crystal, space group, case, method, result
GdGa, Cmcm, -, DFT (PBEsol), "plasma energy (carriers by spin, majority) 2.5 eV; states at Fermi level (carriers by spin, majority) 0.39 per eV per atom; electron phonon coupling lambda (carriers by spin, majority) 0.53; transport electron phonon coupling (carriers by spin, majority) 0.62; plasma energy (carriers by spin, minority) 1.7 eV; states at Fermi level (carriers by spin, minority) 0.38 per eV per atom"
TmBi2O4Cl, P4/mmm, at 600 K, DFT (r2SCAN), lattice thermal conductivity 3.1 W/(m K); isotopically pure lattice thermal conductivity 3.1 W/(m K); lattice thermal conductivity in 100 nm grains 2.7 W/(m K); lattice thermal diffusivity 1.3 mm²/s; isochoric heat capacity 2.41 MJ/(m³ K); heat capacity weighted anharmonic linewidth percent of frequency 6.6
Mg4V2O9, P-3c1, holes, r2SCAN + SOC, Seebeck coefficient at 900 K (doping 1e+18 per cm³) 842 μV/K; Seebeck coefficient at 900 K (doping 1e+19 per cm³) 644 μV/K; Seebeck coefficient at 900 K (doping 1e+20 per cm³) 446 μV/K; Seebeck coefficient at 900 K (doping 1e+21 per cm³) 246 μV/K
BaO7U2, I4_1/amd, -, DFT (r2SCAN), highest polar longitudinal frequency 812 cm-1